Calculated properties

When O_i near the SiO2/Si0.75Ge0.25(001) interface, Si0.75Ge0.25 strained to Si (0.8 Å from interface 2 inside Si0.75Ge0.25, charge-dependent bonding: 2 Si at 0, 2 Si at -2) is calculated with HISS (remark: one site in one model; shallow levels aren't counted), the sole stable charge state within the Si0.75Ge0.25 band gap is 0.00 e.